The Ge-Li pair (Ge<sub>Al</sub>–Li<sub>Al</sub>) in AlN (aluminium nitride) (charge -1, atom: Li with 4 N at 2.01 to 2.06 Å, part of the defect) was studied in r2SCAN meta-GGA, where its Li Bader charge q (ground state) equals 0.83 e.